Y6SnGeC2 [Fm-3m] by DFT-HSE06 → polycrystalline longitudinal elastic wave velocity vl 5.741 km s⁻¹, isotropic aggregate VS 3.563 km s⁻¹, elastic Debye temperature θD 413.1 K
Cd3Mg2Te5 [#166] by DFT-r2SCAN → DOS within ~0.2 eV of EF 0.249 states/eV per atom
WMn3B8 [#69] by MACE-MPA-0 (machine-learned potential) (remark: doubtful: the cell and its end members may not have kept one structure) → alloy formation enthalpy from the P6/mmm parent compounds MnB2 and WB2 -1.012 meV atom⁻¹
GaBAs2 [#160], +0.5% (10-10) biaxial strain by DFT-r2SCAN → strain energy per atom 0.596 meV atom⁻¹, direction-averaged in-plane stress σip (positive for tension) 1.120 GPa
A15 V3Ga [Pm-3n], +1.5% biaxial strain in the (001) plane by DFT-HSE06 → lowest Γ-point phonon frequency excluding acoustic modes (imaginary reported as negative) -120.8 cm⁻¹
BiSnAu [#216] by RPA@r²SCAN → formation energy 0.02 eV per atom
Tl3H2F [#139] by DFT-PBEsol → formation energy -0.24 eV per atom
Li2Mg2SbAs [P4mm] by DFT-r2SCAN → electron effective mass m* 0.34 m0